Calculations on Li2Nd2Ge3 (Cmcm) with r2SCAN yield a colour CIELAB (L*) of 75, a colour CIELAB (a*) of -1, a colour CIELAB (b*) of 3 and a colour CIELAB (C*) of 3.
Calculations on tetragonal FeCo$_2$Ni (#123) with r2SCAN yield a colour CIELAB (L*) of 82, a colour CIELAB (a*) of 1, a colour CIELAB (b*) of 5 and a colour CIELAB (C*) of 5.
Calculations on Ag2Hg2I3 (C2/m) with r2SCAN+rVV10 yield a colour CIELAB (L*) of 50, a colour CIELAB (a*) of 0.00, a colour CIELAB (b*) of -8 and a colour CIELAB (C*) of 8.
Calculations on tetragonal ScPd$_{15}$Cu$_4$ (#123) with r2SCAN yield a colour CIELAB (L*) of 84, a colour CIELAB (a*) of 1, a colour CIELAB (b*) of 2 and a colour CIELAB (C*) of 2.